Calculated properties

F5SiTe2 [C2/m, #12] was studied in rVV10 (remark: without LO-TO splitting), where its highest zone-center phonon frequency equals 817 cm-1.